Mg2Au3In (P4/mmm) by r2SCAN => ⟨ε_2^inter⟩ (800–2500 nm) 57
NbRh5Pt6 (Immm) by r2SCAN => ⟨ε_2^inter⟩ (800–2500 nm) 91
La4 P1 Sn1 Te2 (P2/m, monoclinic) by r²SCAN+rVV10 => ⟨ε_2^inter⟩ (800–2500 nm) 5.1
Co2 Fe1 Si1 (P4/mmm, tetragonal) by r2SCAN => ⟨ε_2^inter⟩ (800–2500 nm) 12
Rh1 Ru2 Sc3 (P4/mmm, tetragonal) by r2SCAN => ⟨ε_2^inter⟩ (800–2500 nm) 16
Se2 Zr3 (I4/mmm, tetragonal) by r²SCAN+rVV10 => ⟨ε_2^inter⟩ (800–2500 nm) 15
Hf1 Ta1 Te4 (P2/m, monoclinic) by r²SCAN+rVV10 => ⟨ε_2^inter⟩ (800–2500 nm) 13
Ti3IrO (Cmcm) by r2SCAN => ⟨ε_2^inter⟩ (800–2500 nm) 39
Zr2Pt2Cu2InAl (P-4m2) by r2SCAN => ⟨ε_2^inter⟩ (800–2500 nm) 21
C2 Sc1 Zr3 (P-3m1, trigonal) by r2SCAN => ⟨ε_2^inter⟩ (800–2500 nm) 30
Ba2 Ca1 Pt1 Sr1 (P4/mmm, tetragonal) by r2SCAN => ⟨ε_2^inter⟩ (800–2500 nm) 25
Fe5 Hf4 V1 (P4/mmm, tetragonal) by r2SCAN => ⟨ε_2^inter⟩ (800–2500 nm) 34
Mn1 Si2 Ta1 Y2 (P-4m2, tetragonal) by r2SCAN => ⟨ε_2^inter⟩ (800–2500 nm) 28
B3 Ni1 Ta3 (Cmcm, orthorhombic) by r2SCAN => ⟨ε_2^inter⟩ (800–2500 nm) 33
Cu1 Hf2 Pd3 (P4mm, tetragonal) by r2SCAN => ⟨ε_2^inter⟩ (800–2500 nm) 22
Co1 Hf2 Mo1 (P4/mmm, tetragonal) by r2SCAN => ⟨ε_2^inter⟩ (800–2500 nm) 42
Ge1 La4 Te3 (Cmmm, orthorhombic) by r²SCAN+rVV10 => ⟨ε_2^inter⟩ (800–2500 nm) 5.0
Ag1 S4 Sn1 Te1 (Imma, orthorhombic) by r2SCAN => ⟨ε_2^inter⟩ (800–2500 nm) 5.3
Pd7 Sc1 Te2 (I4/mmm, tetragonal) by r2SCAN => ⟨ε_2^inter⟩ (800–2500 nm) 32
In5 Pt1 Zr1 (P4/mmm, tetragonal) by r2SCAN => ⟨ε_2^inter⟩ (800–2500 nm) 34
Co4 Ga1 Si3 Sr2 (P4mm, tetragonal) by r2SCAN => ⟨ε_2^inter⟩ (800–2500 nm) 23
Ni3 Sc2 Si5 (Cmc2_1, orthorhombic) by r2SCAN => ⟨ε_2^inter⟩ (800–2500 nm) 32
Ga1 P2 Se3 Y6 (C2/m, monoclinic) by r2SCAN => ⟨ε_2^inter⟩ (800–2500 nm) 13
Cu1 Ga4 Ru1 Sc2 (Amm2, orthorhombic) by r2SCAN => ⟨ε_2^inter⟩ (800–2500 nm) 31
Al1 C2 Mn3 (P6_3/mmc, hexagonal) by r2SCAN => ⟨ε_2^inter⟩ (800–2500 nm) 23
Bi8 Cu3 Y4 (P-4m2, tetragonal) by r²SCAN+rVV10 => ⟨ε_2^inter⟩ (800–2500 nm) 25
Ag1 Al2 La1 Si1 (I4mm, tetragonal) by r2SCAN => ⟨ε_2^inter⟩ (800–2500 nm) 38
ScAg2Zn9 (R-3m) by r2SCAN => ⟨ε_2^inter⟩ (800–2500 nm) 48
Sr2Cu3As4 (P-4m2) by r2SCAN => ⟨ε_2^inter⟩ (800–2500 nm) 10
Sc1 Sn1 Ta1 (P4/nmm, tetragonal) by r2SCAN => ⟨ε_2^inter⟩ (800–2500 nm) 23
Cu1 Sn1 Ti1 Zn1 (Pmmm, orthorhombic) by r2SCAN => ⟨ε_2^inter⟩ (800–2500 nm) 19
Ac1 H1 Hg1 Mg1 (P4/nmm, tetragonal) by r2SCAN => ⟨ε_2^inter⟩ (800–2500 nm) 18